Computed values

Q: What does HSE06 on r2SCAN geometries give for a Zn atom (with a share of the trapped electrons; neighbours O at 1.88, 2.14 and 2.14 Å; nearest metal In at 2.60 Å; 3.89 Å from the defect) at an O vacancy holding one H (charge -1; as H on metal; the missing O was bonded to 1 In and 2 Ga; nearest metals Ga at 1.6 Å, In at 2.3 Å, Ga at 2.6 Å, Zn at 3.5 Å and Ga at 3.5 Å) in low-density a-InGaZnO₄ (ρ = 5.53 g/cm³) (remark: such values missed their lab check; a learned potential made the glass; metals trap two of the electrons, and in HSE06 such forms are almost never as stable as charge +1; includes a lasting rearrangement of the glass)?
A: The quadrupole coupling C_Q of ⁶⁷Zn is -31.1 MHz and the field-gradient asymmetry η is 0.19.